DFT results

CaSi2 (space group I41/amd) by DFT (r2SCAN) -> reflectance (450 nm) 40 %, reflectance (550 nm) 41 %, reflectance (633 nm) 55 %, reflectance (650 nm) 58 %
Y2Pt2BiSb (space group Pm) by DFT (r2SCAN) -> theoretical band gap with spin-orbit coupling 0.00 eV